First-principles data

Formula  Symmetry  System  Method  Calculated max. energy gap near E$_{F}$ [eV]  Calculated HOMO-LUMO gap [eV]
ordered InSe$_{0.5}$S$_{0.5}$  P3m1  neutral S self-interstitial ($\mathrm{S_{i}}$), 36 atoms/cell  GW (G₀W₀@r²SCAN)  1.469  1.469